Formula & Symmetry & Case & Functional & Result & experimental value \\
\hline
NbSiC$_{2}$ & #186 & - & WC & density of states within about 0.4 eV of the Fermi level 0.405 states/eV per atom & - \\
Ga$_{2}$SeS & #156 & - & PET-OMat-S+D3(BJ) (machine-learned potential) & energy of formation -0.63 eV per atom & - \\
Ge2Si & I-4m2 & -2% biaxial strain in the (110) plane & Tersoff (force field) & volume 21.2 Å³ per atom & - \\
face-centered cubic molybdenum & - & - & LDA & density 10.39 g/cm³; mean distance to the nearest neighbour 2.789 Å; lattice constant a 3.944 Å; shortest distance from Mo to another atom 2.789 Å & Mo (Im-3m): density = 10220 kg/m³ (>99% pure) \\